Simulation summary

[LAK on r2SCAN geometries] low-density a-InGaZnO4 (ρ = 5.53 g/cm³), In atom (bonded to 5 O; 2.48 Å from the defect) at an O vacancy (charge +2; the missing O was bonded to 1 In, 1 Ga and 1 Zn; nearest metals Zn at 2.4 Å, In at 2.5 Å, Ga at 2.7 Å, Zn at 3.0 Å and In at 3.2 Å) (remark: such values missed their lab check, which had only other elements; a learned potential made the glass): quadrupole coupling C_Q of ¹¹⁵In = -291 MHz
[r2SCAN + Boltzmann transport with a constant mean free path] Au1 Ba1 Sn3 (space group I4mm, tetragonal), r2SCAN structure (remark: not checked against measurements): transverse orbital magnetoresistance Δρ/ρ (averaged over three axes, with field times mean free path at 100 T nm) = 1.3 %, transverse orbital magnetoresistance Δρ/ρ (averaged over three axes, with field times mean free path at 1000 T nm) = 23 %, longitudinal orbital magnetoresistance Δρ/ρ (averaged over three axes, with field times mean free path at 100 T nm) = 0.36 %, longitudinal orbital magnetoresistance Δρ/ρ (averaged over three axes, with field times mean free path at 1000 T nm) = 3.7 %
[transition-state theory on HSE06-D3(BJ)//r2SCAN+rVV10 with a CCSD(T) cluster correction] α-cristobalite SiO2(101) with 4.9 single silanols per nm², reaction O-SiH2I* + NH2 → O-SiHI* + NH3 (hydrogen abstraction by a radical; following O-H* + SiH2I2 → O-SiH2I* + HI; the grafted Si is bonded to one O of the surface), 1.63 nm² cell (remark: not checked against measurements; depends by tenths of an eV on whether the radical is hydrogen-bonded; depends on whether the radical takes a hydrogen bond): log10 of the rate constant of crossing the barrier in s⁻¹ (from the adsorbed state, 400 °C) = 9.8
[DFT (PBEsol)] As1 Cu3 S4 (space group P-43m, cubic), r2SCAN structure: product ρλ of resistivity and mean free path (constant mean free path) = 34.5 ×10⁻¹⁶ Ω m²
[DD-RSH-CAM] AlSb (aluminum antimonide), Cr_i: distance from the Cr atom to its nearest neighbour, Al (charge +1) = 2.76 Å, distance from the Cr atom to its nearest neighbour, Al (charge 0) = 2.73 Å
[r2SCAN+rVV10] cobalt-doped ZrO2 in the polar Pca2_1 phase, Co on 9.38% of cation sites with compensating V_O on 4.69% of O sites, stress-free, one quasi-random Zr29Co3O61 cell: mean static permittivity (at fixed strain) = 23.7, static permittivity along the long axis a (at fixed strain) = 21.3, static permittivity along b (at fixed strain) = 24.0, static permittivity along the polar axis c (at fixed strain) = 26.0
[PBE0-D3(BJ)/SMD//B3LYP-D4] Si-N bond breaking by 2 HF (aqueous, Si3N4 cluster model Si(NH2)3-NHSiH3), 3 further explicit waters, etchant at 1 mol/L, its parts already together, associative path (remark: this method missed its lab check): Gibbs energy of the third intermediate relative to the separated reactants (adduct, 25 °C) = -90.1 kJ/mol, Gibbs energy of the fourth intermediate relative to the separated reactants (adduct, 25 °C) = -55.2 kJ/mol, Gibbs energy of the fifth transition state relative to the separated reactants (H transfer, 25 °C) = -50.6 kJ/mol, Gibbs energy of the fifth intermediate relative to the separated reactants (adduct, 25 °C) = -52.7 kJ/mol, Gibbs energy of the sixth transition state relative to the separated reactants (Si-N breaks, 25 °C) = -43.9 kJ/mol, Gibbs energy of the product complex relative to the separated reactants (25 °C) = -100.8 kJ/mol
[r2SCAN+rVV10] (2×1)-reconstructed Ge(100) carrying one Cl on every dimer atom, etch step (*Ge)GeCl3 + *Ge-Cl → *Ge-*Ge + GeCl4(g), where the two that stay were already bonded before the step (GeCl4 leaving, with a neighbour's Cl; once the site has reacted with 2 Cl2), 1.28 nm² cell (remark: not checked against measurements; includes the strain of a crowded layer): reaction energy (to the adsorbed products, before desorption) = -0.20 eV
[RPBE on rescaled PBEsol geometries] W (tungsten) (space group Im-3m, cubic), (750) facet, unreconstructed, vicinal to (110) (remark: not checked against measurements): surface energy = 3.37 J/m² [experimental value: W (Im-3m): mean surface energy 2.9 J/m²]
[ωB97M-V/SMD//B3LYP-D4] third transition state for Si–Ge bond cleavage in SiH2F-GeH3 (SiGe cluster model) by HF in water, 3 further explicit waters, etchant at 1 mol/L, associative path; at this point: 2 H transfers: Si-Ge Wiberg bond order (bond to the leaving group) = 0.08, intrinsic atomic orbital charge on the central Si = 1.48 e, intrinsic atomic orbital charge on the leaving Ge = -0.36 e
[r2SCAN+rVV10] Ir_5/h-BN monolayer, lowest form found, unreacted with the surface (remark: this method missed its lab check): binding energy per atom against isolated adatoms (positive if bound) = 2.93 eV, energy to detach one atom as an isolated adatom = 3.63 eV, energy per atom relative to the bulk metal = 3.59 eV, binding energy per atom against free atoms (positive if bound) = 3.99 eV, energy to split into adsorbed clusters of 3 and 2 atoms = 4.55 eV
[r2SCAN+rVV10] antipolar orthorhombic (Pbca) Hf0.5Zr0.5O2 with Er on 12.5% of the cation sites and compensating vacancies on 3.12% of the O sites, stress-free, one quasi-random Hf14Zr14Er4O62 cell (remark: not checked against measurements): energy relative to the polar Pca21 phase = -2.3 meV per formula unit
[RPBE ΔSCF on r2SCAN+rVV10 geometries] bare RuAl(110), surface Ru atom (bonded to 6 Al and 4 Ru, and to Cl of the adsorbate; 0.1 Å above the adsorbate-free surface's top heavy atom; one of 2 alike) beside intact adsorbed SOCl2, coverage 1.00 per nm² (remark: its lab check passed, but had no case like this; partly dissociated, with a bond stretched by over 18%; its calibration, in a metal, may not carry over; at best metastable, as a reacted form is lower): core-level Ru 3d5/2 binding energy (from the Fermi level, calibrated to one measured line) = 278.80 eV
[r2SCAN meta-GGA] amorphous indium gallium oxide with an atomic In:Ga ratio of 2:1, Ga atom (bonded to 4 O; to 5 O without the defect; 2.11 Å from the defect) at an O vacancy holding two H (charge +2; as one H on metal and a hydroxyl; the missing O was bonded to 3 In and 1 Ga; nearest metals In at 2.1 Å, Ga at 2.1 Å, In at 2.4 Å, In at 2.6 Å and In at 3.3 Å) (remark: such values missed their lab check; a learned potential made the glass): quadrupole coupling C_Q of ⁷¹Ga = 22.4 MHz, field-gradient asymmetry η = 0.49
[scalar-relativistic r2SCAN] isolated neutral Fe–Ni diatomic system, lowest electronic state found, classical scattering by the repulsive part of the potential, Ni striking Fe at rest, by laboratory energy (remark: not checked against measurements): nuclear stopping cross section (at 205 eV) = 316 eV Å², nuclear stopping cross section (at 615 eV) = 592 eV Å², nuclear stopping cross section (at 2051 eV) = 1070 eV Å², nuclear stopping cross section (at 6153 eV) = 1720 eV Å²
[RPBE] Ir (iridium) (space group Fm-3m, cubic), under a constant hydrostatic tension of 2 GPa, in tension along [100], other stresses relaxed, stress and strain counted from the hydrostatic state (remark: past the first instability in r2SCAN): true tensile stress (at 27.5% tensile strain) = 43.3 GPa, true tensile stress (at 30% tensile strain) = 42.5 GPa
[RPBE//rev-vdW-DF2] reaction Ti(N(CH3)2)2N* → Ti(N(CH3)2)N* + N(CH3)2* on N/Ti-terminated TiN(100) (remark: this method puts whole depositions too far uphill): reaction energy (each species adsorbed separately) = 1.34 eV
[LAK] C14 Laves phase KNa2, r2SCAN structure (remark: a lower, magnetic state may exist): mean Fermi velocity = 7.66 ×10⁵ m/s
[B2GP-PLYP-D3(BJ)//ωB97X-D3(BJ)] formation of the HfFCl2⁺/Cl⁻ ion pair in electron collisions with free HfFCl3 molecules (remark: not checked against measurements): thermochemical threshold energy at 0 K = 9.62 eV
[ωB97M(2)//PBE0-D3(BJ)] gas-phase reaction TeMe → Te + Me (remark: spin-orbit coupling is treated only roughly): bond dissociation enthalpy at 298 K = 232.2 kJ/mol
[r2SCAN+rVV10] Gd/Nb co-doped tetragonal ZrO2 (P42/nmc) with 6.25% Gd and 6.25% Nb on the cation sites, stress-free, one quasi-random Zr28Gd2Nb2O64 cell: volume per cation site = 33.89 Å³
[r2SCAN-D4//PBE0-D3(BJ)] gas-phase reaction SiBr(OMe)3 → Si(OMe)3 + Br: bond dissociation enthalpy at 298 K = 418.1 kJ/mol
[r2SCAN-D4//ωB97X-D3(BJ)] gas-phase dissociative ionization e⁻ + ZrCl3(Me-amd) → ZrCl3 + Me-amd⁺ (rearranged) + 2 e⁻, Me-amd: N,N'-dimethylacetamidinato (remark: not checked against measurements): thermochemical threshold energy at 0 K = 12.80 eV
[ωB97M(2)//PBE0-D3(BJ)] gas-phase reaction ReCp(CO)2(N2) → ReCp(CO)2 + N2 (remark: not checked against measurements): bond dissociation enthalpy at 298 K = 151.5 kJ/mol